Calculated properties

Q: What does RPBE on r2SCAN geometries give for a primary knock-on gallium atom in gallium antimonide (GaSb) (space group F-43m) (PKA coordinated by 4 Sb, 144-atom supercell, 0 K, recoil about 3° off [110] and 38° from the direction to a bonded neighbor, impact parameter 0.2 Å with the Ga atom 4.3 Å ahead, single trajectory, PKA energy 8.29 eV) (remark: not checked against measurements)?
A: The excess energy of the relaxed damaged cell over the undamaged cell is 3.13 eV.